Calculated properties

Crystal & Symmetry & Method & Result \\
\hline
hexagonal Mg2Ru12P7 & P-6 & r2SCAN & imaginary part of the dielectric constant due to interband transitions at 0.5 eV 29; imaginary part of the dielectric constant due to interband transitions at 0.75 eV 37; imaginary part of the dielectric constant due to interband transitions at 1 eV 33; imaginary part of the dielectric constant due to interband transitions at 1.25 eV 32; imaginary part of the dielectric constant due to interband transitions at 1.5 eV 31; imaginary part of the dielectric constant due to interband transitions at 2 eV 24 \\
cubic Zr6ZnGa & Pm-3 & r2SCAN & imaginary part of the dielectric constant due to interband transitions at 3 eV 12; imaginary part of the dielectric constant due to interband transitions at 5 eV 6.8 \\
tetragonal Cu7Ag & P4/mmm & r2SCAN & imaginary part of the dielectric constant due to interband transitions at 0.5 eV 12; imaginary part of the dielectric constant due to interband transitions at 0.75 eV 3.3; imaginary part of the dielectric constant due to interband transitions at 1 eV 1.3; imaginary part of the dielectric constant due to interband transitions at 1.25 eV 0.60; imaginary part of the dielectric constant due to interband transitions at 1.5 eV 0.35; imaginary part of the dielectric constant due to interband transitions at 2 eV 7.0 \\
monoclinic AgAu2Zn6 & C2/m & r2SCAN & imaginary part of the dielectric constant due to interband transitions at 0.5 eV 64; imaginary part of the dielectric constant due to interband transitions at 0.75 eV 33; imaginary part of the dielectric constant due to interband transitions at 1 eV 29; imaginary part of the dielectric constant due to interband transitions at 1.25 eV 24; imaginary part of the dielectric constant due to interband transitions at 1.5 eV 18; imaginary part of the dielectric constant due to interband transitions at 2 eV 13 \\
Fr2Hg2F7 & C2/m & r2SCAN & imaginary part of the dielectric constant due to interband transitions at 3 eV 0.51; imaginary part of the dielectric constant due to interband transitions at 5 eV 0.65 \\
Ca2Pd4Sb3 & Cmce & r2SCAN & imaginary part of the dielectric constant due to interband transitions at 3 eV 9.9; imaginary part of the dielectric constant due to interband transitions at 5 eV 7.9 \\
orthorhombic ordered RuGa0.25Al0.75 & Pmmm & r2SCAN & imaginary part of the dielectric constant due to interband transitions at 0.5 eV 37; imaginary part of the dielectric constant due to interband transitions at 0.75 eV 10; imaginary part of the dielectric constant due to interband transitions at 1 eV 4.6; imaginary part of the dielectric constant due to interband transitions at 1.25 eV 2.5; imaginary part of the dielectric constant due to interband transitions at 1.5 eV 1.5; imaginary part of the dielectric constant due to interband transitions at 2 eV 2.5 \\
CaCuIn & Pnma & r2SCAN & imaginary part of the dielectric constant due to interband transitions at 0.5 eV 43; imaginary part of the dielectric constant due to interband transitions at 0.75 eV 43; imaginary part of the dielectric constant due to interband transitions at 1 eV 40; imaginary part of the dielectric constant due to interband transitions at 1.25 eV 32; imaginary part of the dielectric constant due to interband transitions at 1.5 eV 27; imaginary part of the dielectric constant due to interband transitions at 2 eV 21 \\